PBEsol+D3(BJ) predicts that GeO2 (#225) has an E_form of -1.19 eV/atom. As measured, GeO2 (phase not stated) has a formation enthalpy of -128.6 kcal/mol (298 K).